DFT results

HSE run on monoclinic HfO2 [P21/c], Ba on Hf's site next to Ti on Hf's site, charge -1, spin 1/2, about C1 symmetry, nucleus: O with 1 O at 2.04 Å and 3 Hf at 2.11 to 2.23 Å, with the most spin (remark: this charge is never the stable one) finished: principal ¹⁷O hyperfine value (smallest in size) = 22.1 MHz, principal ¹⁷O hyperfine value (middle in size) = 23.3 MHz, principal ¹⁷O hyperfine value (largest in size) = -269 MHz, core-polarization part of the isotropic ¹⁷O hyperfine coupling = 83.6 MHz
TASK on r²SCAN geometries run on Zn₂SnO₄ (P₄₁₂₂) with 3.12% H substitution for O (1.5×10²¹ cm⁻³), supercell with periodic neutral dopants, first shell 3 Zn and 1 Sn, lattice vectors of the undoped host (r2SCAN), local symmetry 1, scalar-relativistic (no SOC) (remark: not checked against measurements; the mass is rough, as the band is strongly mixed) finished: band velocity relative to the undoped band's (corrected for the array's band folding, at the Fermi surface) = 0.76